First-principles data

Calculations on a neutral F monovacancy in potassium hexafluoropalladate(IV) (space group P-3m1) (27-atom cell) with PBEsol yield a net spin moment of the cell of 1 μB and a largest spin moment on one atom of 0.514 μB.
With r2SCAN, we obtain for a Be dopant on a Sn site in RuSn$_2$ (space group I4/mcm) (1 in 16) a substitution energy of 1.18 eV.
With PBEsol, we obtain for a Sb dopant on a Rh site in F$_6$MgRh (space group R-3) (1 in 4) a density of states within about 0.4 eV of the Fermi level of 0.510 states/eV per atom, a spin polarisation near the Fermi level of -41.25 %, a net spin moment of the cell of 2 μB and a largest spin moment on one atom of 0.399 μB.
Calculations on a (100)-oriented surface of orthorhombic perovskite NaO$_3$Os (10.7 Å film) with r²SCAN+rVV10 (remark: doubtful: it includes the strain energy of another functional's geometry) yield a surface energy of 1.48 J/m2.
Calculations on Cd substituting for Cu in PdCuF6 (space group R-3) (1 in 4) with PBEsol yield a density of states within about 0.4 eV of the Fermi level of 0.289 states/eV per atom, a spin polarisation near the Fermi level of -79.08 %, a net spin moment of the cell of 3 μB and a largest spin moment on one atom of 0.718 μB.
Calculations on Al$_2$Ru$_3$Ta (space group P4/mmm) with PET-MAD-S 1.6 (machine-learned potential) yield a volume of 14.2 Å³/atom.
Calculations on La2Zr2GeO9 (space group C2/m) with DD-RSH-CAM yield a calculated widest gap near the Fermi level of 6.957 eV and a calculated gap between filled and empty levels of 6.957 eV.
With rev-vdW-DF2, we obtain for a (100)-oriented surface of Ca$_4$NPd$_2$ (space group I4/mmm) (11.7 Å film) (remark: doubtful: it includes the strain energy of another functional's geometry) a surface energy of 0.75 J/m2.
Calculations on strontium digermanide (space group R-3m) with r2SCAN yield a lattice constant a of 4.108 Å and a lattice constant c of 32.01 Å.
With WC, we obtain for neutral interstitial Br in Br$_6$Cs$_2$HgSn (space group R-3) (30-atom cell, from the pure elements) (remark: doubtful: it includes the strain energy of another functional's geometry) a formation energy of 0.06 eV.
Calculations on a (11-20)-oriented surface of gold (10.3 Å film) with TM yield a work function of 4.93 eV. When Au (Fm-3m) is measured, the work function is 5.3 eV (approximate).
Calculations on the (11-20) surface of Nb4CuGaC2 (space group P-6m2) (7.8 Å film) with PBEsol yield a density of states within about 0.2 eV of the Fermi level of 0.645 states/eV per atom.
Calculations on YSc2Sb3 (space group I4/mmm) with PBEsol yield a volume of 25.9 Å³/atom.
Calculations on the (10-10) surface of Mg4Pd2Ag3 (space group P-3m1) (3.9 Å film) with AM05 (remark: doubtful: it includes the strain energy of another functional's geometry) yield a surface energy of 1.32 J/m2.
Calculations on Ag substituting for Rh in V3RhAu (space group I4mm) (1 in 5) with PBEsol yield a density of states within about 0.4 eV of the Fermi level of 0.884 states/eV per atom.
Calculations on the (001) surface of TiPd4 (space group I4/m) (3.8 Å film) with LDA yield a calculated band gap of 0.00 eV.
With HSE06, we obtain for Al$_4$IrNiRu$_2$ (space group Pmm2) a calculated band gap of 0.00 eV.
Calculations on a (110)-oriented surface of alpha-manganese(IV) oxide (13.7 Å film) with PBEsol (remark: not the ground state) yield an electron affinity of 6.71 eV. In experiments on MnO2 (β, P42/mnm), the electron affinity is 5.29 eV (pyrolytic, high vacuum after heat treatment).
Calculations on a (11-20)-oriented surface of GeNaP (space group P6$_3$mc) (9.0 Å film) with LDA yield an ionization energy of 3.87 eV.
Calculations on a Bi dopant on a Pt site (site 1 of 2) in Pt$_3$S$_8$V (space group P-3m1) (1 in 9) with HSE06+D3(BJ) yield a substitution energy of 1.88 eV.
Calculations on CuFe$_2$Zr$_3$ (space group P4/mmm) with r2SCAN yield a formation energy of -0.03 eV/atom.
With PBEsol, we obtain for P substituting for O (next to 2 Ca and 2 Sn) in CaSnO3 (space group Pnma) (1 in 24) a net spin moment of the cell of 1 μB and a largest spin moment on one atom of 0.456 μB.
With HSE06, we obtain for a S dopant on an O site (next to 1 V) in CaO$_5$V$_2$ (space group Pmmn) (1 in 20) (remark: not the ground state) a substitution energy of 3.23 eV.
Calculations on Y3CuAl3Ge2 (space group P-62m) with PBEsol yield a volume of 19.2 Å³/atom.